Crystal; Space group; Case; Theory; Bond distance r_Zr–B (bond with the largest elongation, shear strain 0%) [Å]; Bond distance r_Zr–B (bond with the largest elongation, shear strain 1.4%) [Å]; Bond distance r_Zr–B (bond with the largest elongation, shear strain 3.5%) [Å]; Bond distance r_Zr–B (bond with the largest elongation, shear strain 7%) [Å]; Bond distance r_Zr–B (bond with the largest elongation, shear strain 10.5%) [Å]; Bond distance r_Zr–B (bond with the largest elongation, shear strain 14%) [Å]
ZrB₂; P6/mmm, no. 191; AlB2-type structure, in shear on (11-20) along [0001], other stresses relaxed; r2SCAN; 2.549; 2.565; 2.589; 2.633; 2.679; 2.729